Crystal, System, Method, Remark, Result
amorphous In-Zn oxide (In:Zn = 1:1), "In atom (neighbours O at 2.06, 2.07, 2.16, 2.23 and 2.31 Å; nearest metal Zn at 3.20 Å; 3.67 Å from the defect) at an O vacancy (charge +2; the missing O was bonded to 2 In and 2 Zn; nearest metals Zn at 2.1 Å, Zn at 2.2 Å, In at 2.3 Å, In at 2.8 Å and In at 3.3 Å)", DFT (r2SCAN), "such values missed their lab check, which had only other elements; a learned potential made the glass", indium-115 quadrupolar coupling C_Q 241 MHz; quadrupole asymmetry parameter η 0.60
"In-Ga-Zn oxide (amorphous, 2:1:2 metal atomic ratio)", "In atom (bonded to 6 O; 2.67 Å from the defect) at interstitial H (charge +1; as a hydroxyl; nearest metals In at 2.6 Å, Zn at 2.7 Å, In at 2.7 Å, Ga at 2.7 Å and In at 3.0 Å)", DFT (r2SCAN), "such values missed their lab check, which had only other elements; a learned potential made the glass", indium-115 quadrupolar coupling C_Q -100 MHz; quadrupole asymmetry parameter η 0.47
"In-Ga-Zn oxide (amorphous, 2:3:1 metal atomic ratio)", "In atom (bonded to 6 O; 3.13 Å from the defect) at interstitial H (charge -1; as a hydroxyl; nearest metals Ga at 2.3 Å, In at 2.7 Å, In at 2.8 Å, In at 3.1 Å and Ga at 3.2 Å)", DFT (r2SCAN), "such values missed their lab check, which had only other elements; a learned potential made the glass; it may ionize in a larger cell; metals trap two of the electrons, and in HSE06 such forms are almost never as stable as charge +1", indium-115 quadrupolar coupling C_Q 185 MHz; quadrupole asymmetry parameter η 0.88
"In-Ga-Zn oxide (amorphous, 3:1:1 metal atomic ratio)", "In atom (neighbours O at 2.10, 2.12, 2.22, 2.29 and 2.33 Å; H at 1.90 Å; nearest metal In at 3.25 Å; 1.9 Å from the defect) at interstitial H (charge -1; as H on metal; nearest metals In at 1.9 Å, In at 2.0 Å, Zn at 2.7 Å, Ga at 2.9 Å and In at 3.4 Å)", LAK on r2SCAN geometries, "such values missed their lab check, which had only other elements; a learned potential made the glass; usually not the lowest form at this charge", indium-115 quadrupolar coupling C_Q 287 MHz; quadrupole asymmetry parameter η 0.66
"In-Ga-Zn oxide (amorphous, 4:1:1 metal atomic ratio)", "In atom (bonded to 6 O; 3.68 Å from the defect) at an O vacancy (charge +2; the missing O was bonded to 4 In; nearest metals In at 2.2 Å, In at 2.4 Å, In at 2.5 Å, In at 2.7 Å and In at 3.6 Å)", LAK on r2SCAN geometries, "such values missed their lab check, which had only other elements; a learned potential made the glass", indium-115 quadrupolar coupling C_Q -88 MHz
amorphous ternary oxide containing indium and zinc in a mole ratio of 5 to 1, "In atom (bonded to 6 O at 2.05 to 2.34 Å), undefected host, quenched structure no. 5", LAK on r2SCAN geometries, "such values missed their lab check, which had only other elements; a learned potential made the glass", indium-115 quadrupolar coupling C_Q 268 MHz
amorphous In2O3, "In atom (bonded to 5 O at 2.10 to 2.20 Å), defect-free, quenched sample 7", LAK on r2SCAN geometries, "such values missed their lab check, which had only other elements; a learned potential made the glass", indium-115 quadrupolar coupling C_Q 151 MHz
amorphous ternary oxide containing indium and zinc in a mole ratio of 1 to 2, "In atom (bonded to 6 O and 1 H; to 6 O without the defect; 2.19 Å from the defect) at interstitial H (charge -1; as H on metal; nearest metals Zn at 1.6 Å, In at 2.2 Å, Zn at 2.4 Å, In at 3.1 Å and Zn at 3.1 Å)", LAK on r2SCAN geometries, "such values missed their lab check, which had only other elements; a learned potential made the glass; usually not the lowest form at this charge", indium-115 quadrupolar coupling C_Q -117 MHz